* beta-Si3N4 (P6_3/m), palladium replacing silicon (Pd_Si), charge -3, spin 1/2, about C1 symmetry, nucleus: N with 2 Si at 1.65 Å and 1 Pd at 2.13 Å, 2.13 Å from the atom with the most spin: DD-PBE0 on HSE06 geometries ¹⁴N isotropic hyperfine coupling constant 49.8 MHz, ¹⁴N anisotropic hyperfine constant b (A∥ = a + 2b) 7.04 MHz, e²Qq/h (¹⁴N) -2.01 MHz, Voronoi atomic spin population ρ 0.145 electrons
* α-cristobalite SiO2(101) with 4.9 single silanols per nm², band of the bend of OH bonded to Hf (mixed with the torsion of OH bonded to Si; one mode per cell) at the reacting site before the step O-HfCl2(OH)* + H2O → O-HfCl(OH)2* + HCl (earlier: HfCl4 binds at O-H and loses Cl as HCl, then H2O replaces the grafted group's Cl with OH, releasing HCl), 1.6 nm² cell: r2SCAN+rVV10 share of the assigned vibration in the band 59 %
* reaction Al(CH3)3* → Al(CH3)2* + CH3* on Al/Sc-terminated Al3Sc(111) precovered with 2.5 (MeCp) per nm², supercell area of 2.03 nm²: RPBE//rev-vdW-DF2 (remark: the surface itself rearranges; the layer rearranges into a higher form than its reference, and a lower one may exist; may include a further rebuilding of the surface; the reactant is unbound in this method, so this means little) activation barrier relative to the adsorbed reactant 1.36 eV
* rutile-phase TiO2 containing 1 P in place of Ti and 1 N in place of O per 16 formula units, energetically most favorable arrangement found, stress-free monoclinic cell (Cm): r2SCAN+rVV10 (remark: not checked against measurements; the rutile cell is partly reconstructed; the rutile cell can't hold a distortion that may lower it) effective coordination number of P 3.9, greatest distance of any P atom from its ideal site 1.56 angstrom, greatest distance of any O atom from its ideal site 0.41 angstrom, greatest distance of any N atom from its ideal site 0.22 angstrom
* bixbyite In2O3, yttrium replacing indium (Y_In), In(C2) site, q = +2, without phonon-carrier scattering, n_def = 1e20 cm⁻³: r2SCAN + T-matrix and Boltzmann transport (remark: this method missed its lab check on dopants that give free carriers; the defect's scattering is probably a little low) 200 K lattice thermal conductivity 17.3 W/(m·K), 400 K lattice thermal conductivity 8.45 W/(m·K), 600 K lattice thermal conductivity 5.83 W/(m·K)
* CHCCHCCHO* + O* → CHCCHCCO* + OH* step on the (100) surface of Rh: harmonic transition-state theory on optB88-vdW//rev-vdW-DF2 (remark: the same calculation in rev-vdW-DF2 missed its lab check on barriers) log10 of the forward rate constant in site⁻¹ s⁻¹ at 200 °C and unit coverages 0.7, log10 of the forward rate constant in site⁻¹ s⁻¹ at 300 °C and unit coverages 2.9, log10 of the forward rate constant in site⁻¹ s⁻¹ at 400 °C and unit coverages 4.5, 300 °C reverse rate constant per site at unit coverages, log10(k/s⁻¹) 2.0
* ZrO2(001) (monoclinic, hydroxylated, 7.5 bridging OH/nm²), band of the bend of OH bonded to two Zr (the 3rd highest in wavenumber of 4 such; one mode per cell) at the reacting site after the step O-H* + HfCl4 → O-HfCl3* + HCl, 1.1 nm² surface cell: DFT (PBEsol) (remark: not checked against measurements; the product may have lower forms) infrared intensity I⊥ (per cell, field perpendicular to the surface plane) 26 km/mol
* clean diamond(100) in the symmetric-dimer (2×1) structure, N atom (bonded to 2 C) of intact adsorbed pyridine, adsorbate coverage of 0.99 per nm²: PBEsol ΔSCF on r2SCAN+rVV10 geometries (remark: not checked against measurements; less sure, as electrons probably drifted into a level that the hole pulls down) nitrogen 1s core-level binding energy shift relative to N with 2 C neighbours in gaseous pyridine -0.82 eV
* cubic GaAs, titanium replacing gallium (Ti_Ga), within the relaxation time approximation at 300 K, 1 × 10^20 defects per cm^3, each with charge -1 and 2 unpaired electrons, no scattering by free carriers: PBEsol (partly with r2SCAN force constants) + T-matrix and Boltzmann transport (remark: the same calculation in r2SCAN missed its lab check on dopants that give free carriers; the defect's scattering is probably a little low; leaves out scattering by the defect's spin or reorientation; from a small supercell, whose images affect the defect strongly; the force constants are rough; sensitive to a small gap between the defect's levels) frequency below which phonons contribute 50% of κL 1.4 THz, phonon mean free path at 50% cumulative thermal conductivity 130 nm
* O vacancy near the interface of nitrided SiO2 on 4H-SiC(11-20), site in the amorphous SiO2 film, 3.4 Å off interface 1, CN = 2 (Si): HISS (remark: one site in one model; shallow levels aren't counted) thermodynamically stable charge state over the entire 4H-SiC band gap 0.00 e
* fluorinated m-HfO2(-111), F areal density 18.3 × 10¹⁴ cm⁻², reaction Hf(THF)* + THF(g) → Hf(THF)2* at a top Hf atom (originally bonded to 6 F; already out on the surface, 6.3 Å from its lattice site), for a reconstructed variant of the surface, lateral cell area 1.31 nm²: ωB97M-V//r2SCAN+rVV10 (remark: not checked against measurements; a state may be metastable; the surface has many rebuilt forms, and lower ones may exist; the surface is metastable, as it has a lower form) reaction energy of the ligand's uptake -1.86 eV
* elementary step CH2CHCH2* + * → CH2CHCH* + H* on Ir(100): harmonic transition-state theory on RPBE//rev-vdW-DF2 log10 of the forward rate constant in s⁻¹ at 200 °C 10.1, log10 of the forward rate constant in s⁻¹ at 300 °C 10.6, log10 of the forward rate constant in s⁻¹ at 400 °C 11.0, 300 °C reverse rate constant per site at unit coverages, log10(k/s⁻¹) 7.6
* β-Ga2O3, barium replacing gallium (Ba_Ga), 1 × 10²⁰ defects per cm³ on tetrahedral gallium sites, each of charge -1, excluding scattering by free electrons and holes, mean over crystal directions: PBEsol (partly with r2SCAN force constants) + T-matrix and Boltzmann transport (remark: the same calculation in r2SCAN missed its lab check on dopants that give free carriers; the defect's scattering is probably a little low; probably a little high, from the phonon mesh) lattice thermal conductivity reduction at 300 K 40 %, increase in inverse thermal conductivity at 300 K 40 m K/kW
* amorphous InGaZnO4 slab bearing 6.9 OH per square nanometer of surface, band of the Ga-O stretch of O bonded to Ga, In and Zn (mixed with the Zn-O stretch of O bonded to two Ga and two Zn; one mode per cell) at the reacting site before the step O-H* + O-ZnEt* → (O)2Zn* + C2H6 (earlier: ZnEt2 binds at O-H and loses Et as C2H6), 1.2 nm² surface cell: DFT (PBEsol) (remark: not checked against measurements; one small patch, and a learned potential made the glass; less sure, as it couples to atoms that were held) infrared intensity I⊥ (per cell, field perpendicular to the surface plane) 12 km/mol
* *MoI4 → *MoI3 + *I on Mo5Si3(110) (Si-terminated): RPBE//rev-vdW-DF2 (remark: this method puts whole depositions too far uphill) ΔE of reaction with adsorbates at infinite separation -2.15 eV
* wurtzite GaN (P6_3mc), complex formed by a native nitrogen interstitial and a native nitrogen interstitial (N_i–N_i), charge +1, C1 symmetry, local vibrational mode: the 3rd highest of 7, shared by the defect's N and N: DFT (r2SCAN) proportion of the vibrational mode's kinetic energy carried by one atom of the defect's nitrogen pair 0.46, mode KE fraction on an N neighbour at 1.40 Å from the defect N (higher value of 2 such neighbours) 0.38, fraction of the mode's kinetic energy on the other of the two defect N atoms 0.12, mode KE fraction on an N neighbour at 1.40 Å from the defect N (lower value of 2 such neighbours) 0.03, tilt of the oscillation direction away from the c-axis for one of the two N atoms of the defect complex 64 degrees
* the reaction Ni(tmeda)Cl2* + H* → Ni(tmeda)Cl* + HCl* on Al/Ni-terminated NiAl(110) precovered with 11.0 H per nm², 1.64 nm² cell, tmeda: tetramethylethylenediamine: harmonic transition-state theory on r2SCAN+rVV10//rev-vdW-DF2 (remark: the same calculation in rev-vdW-DF2 missed its lab check on clean surfaces' barriers; may be too fast, as any rise to the separated fragments isn't counted) log10 of the forward rate constant in site⁻¹ s⁻¹ at 200 °C and unit coverages -5.2, log10 of the forward rate constant in site⁻¹ s⁻¹ at 300 °C and unit coverages -2.0, log10 of the forward rate constant in site⁻¹ s⁻¹ at 400 °C and unit coverages 0.3
* a-In–Ga–Zn–O with cation ratio In:Ga:Zn = 2:3:1, O atom (bonded to 1 In and 2 Ga; 3.67 Å from the defect) at an O vacancy (charge +2; the missing O was bonded to 1 In and 2 Ga; nearest metals Ga at 2.2 Å, In at 2.2 Å, Ga at 2.8 Å, Zn at 3.0 Å and In at 3.1 Å): HSE06 on r2SCAN geometries (remark: such values missed their lab check; a learned potential made the glass) ¹⁷O NMR quadrupolar coupling parameter C_Q 5.63 MHz
* c-BN, nitrogen antisite on the boron site (N_B), μ_tot(q = +1) = 1 μB, μ_tot(q = 0) = 0 μB: DD-r2SCAN (remark: such values missed their lab check) emission FWHM at 0 K for electron capture in charge state +1 0.73 eV, FWHM at 0 K of the luminescence from hole capture by a centre of charge 0 0.73 eV
* single Ta adatom at an A step (with a square microfacet) of Ni(111): RPBE (remark: the same calculation in r2SCAN+rVV10 missed its lab check on metal adatoms; the adatom is metastable, as it's lower once it enters or rearranges the surface) ΔE_ads at the bottom of the step, from the free atom (negative for exothermic adsorption) -7.168 eV
* MgF2 in its bulk form (P42/mnm), etch reaction MgF2(s) + 2 Hacnac(g) → Mg(acnac)2(g) + 2 HF(g) (acnac = 4-iminopent-2-en-2-olate): ωB97M-V//r2SCAN+rVV10 (remark: only r2SCAN+rVV10 has a lab check's verdict) net reaction energy per atom removed 3.22 eV
* gaseous dmae, name: 2-dimethylaminoethoxyl radical: binary-encounter-Bethe (BEB) theory on G0W0 levels//ωB97X-D3(BJ) (remark: not checked against measurements) electron energy at which the ionization cross section peaks 78 eV
* decomposition of SiF2N(CH3)2* into SiFN(CH3)2* and F* over Ni/Si-terminated NiSi(010) (lattice constants ordered b < a < c): harmonic transition-state theory on optB88-vdW//rev-vdW-DF2 (remark: the same calculation in rev-vdW-DF2 missed its lab check on barriers) log10 of the forward rate constant in s⁻¹ at 200 °C 7.3, log10 of the forward rate constant in s⁻¹ at 300 °C 8.3, log10 of the forward rate constant in s⁻¹ at 400 °C 8.9, 300 °C reverse rate constant per site at unit coverages, log10(k/s⁻¹) 4.6
* Cl-modified W(110) (4.7 Cl nm⁻² added to the bare surface), recoil ejection of W from the surface, surface-normal outward recoil, W with 10 W-W / 2 W-Cl bonds to the surface, 1.83 Å below the topmost atom, lateral cell 0.85 nm², 0 K: PBEsol on r2SCAN geometries (remark: the same calculation in r2SCAN missed its lab check on differences between elements' cohesive energies; the free atom's calculated spin isn't the real one's) rigid dissociation energy for loss of neutral W (no atoms relaxed) 10.76 eV
* amorphous In-Ga-Zn oxide (In:Ga:Zn = 4:1:1), metal with a share of the trapped electrons at an O vacancy holding one H (charge -1; with two electrons trapped on metals): r2SCAN ΔSCF (remark: not checked against measurements; a learned potential made the glass; without the cell's charged background, about 0.2 eV higher per unit of positive charge; most sites may ionize in a larger cell; some sites aren't minima in HSE06; some sites include a lasting rearrangement of the glass; most sites are probably less stable than at charge +1) mean shift in In 3d core-electron binding energy (ΔCEBE) across the 5 sites whose first coordination shell is 3 O, measured from the In average in the defect-free film -0.20 eV, mean shift in In 3d core-electron binding energy (ΔCEBE) across the 18 sites whose first coordination shell is 4 O, measured from the In average in the defect-free film -0.34 eV, site-averaged indium 3d core-electron binding energy shift (ΔCEBE) for the 4 sites bonded to 4 oxygen and 1 hydrogen atoms, relative to the indium mean in the defect-free film -0.18 eV, mean shift in In 3d core-electron binding energy (ΔCEBE) across the 4 sites whose first coordination shell is 5 O, measured from the In average in the defect-free film -0.20 eV
* HfO2 (hafnium oxide) (Pca2_1), magnesium replacing hafnium (Mg_Hf), μ_tot(q = 0) = 0 μB, μ_tot(q = -1) = 1 μB: HISS (remark: one charge is never the lowest (negative U); one vibration describes it poorly; from an extrapolated curve; such values missed their lab check) Huang–Rhys factor S for relaxation in charge state 0 from the geometry of charge state -1 46
* bare Pt(111) substrate, ordered monolayer of the carboxylic acid C12H24O2 (R-COOH → RCOO* + ½ H2, R = undecyl): rev-vdW-DF2 (remark: not checked against measurements; a small difference, which magnifies errors) incremental reaction energy per added molecule (3.75 → 4.28 nm⁻², negative if exothermic) -0.9 eV, incremental reaction energy per added molecule (4.28 → 5.00 nm⁻², negative if exothermic) -1.1 eV
* O-vacancy defect near the interface between HfSiO4 and Si(001), 0.8 Å into the amorphous HfSiO4 from interface 1, the upper (001) face of Si against HfSiO4, at a site bonded to 2 Si, Fermi level at the VBM of Si, against O2 molecules: hybrid DFT (HSE06) (remark: one site in one model; a nearby site is lower; a lower state of another sort isn't counted; not checked against measurements) E_form(q = +1) 5.75 eV, E_form(q = 0) 5.15 eV
* second intermediate in the aqueous cleavage of the Si-N bond of Si(CH3)(NH2)2-NHSiH3 (a cluster model of SiCN) by HF with HCl, 3 further explicit waters, etchant at 1 mol/L, its parts already together, associative path; at this point: adduct: B3LYP-D4/C-PCM Si–N(leaving group) distance 1.781 angstrom, internuclear separation R(Si–F) of the new bond 1.733 angstrom, ∠(new ligand–central atom–leaving group) 90 degrees
* chd adsorbed on Ru(0001) precovered with 1.3 dmpd per nm², 1.59 nm² cell, chd: 1,3-cyclohexadiene, dmpd: 2,4-dimethylpentadienyl: r2SCAN+rVV10//rev-vdW-DF2 (remark: the same calculation in rev-vdW-DF2 missed its lab check on clean surfaces; the clean surface's cell may differ in width) change in E_ads with respect to the pristine surface (positive = less strongly bound) 0.42 eV
* a-GaZnO (Ga:Zn = 1:2), Ga atom (bonded to 4 O at 1.86 to 1.92 Å), quenched, defect-free, sample ID 4: DFT (r2SCAN) (remark: such values missed their lab check; a learned potential made the glass) ⁷¹Ga quadrupolar coupling constant C_Q 22.8 MHz, asymmetry parameter of the nuclear quadrupole interaction 0.48
* gas-phase dissociative ionization e⁻ + BMe2(dmae) → BMe(dmae) + CH3⁺ + 2 e⁻, dmae: 2-dimethylaminoethoxo: PBE0-D3(BJ)//ωB97X-D3(BJ) (remark: not checked against measurements) 0 K thermochemical threshold energy 13.93 eV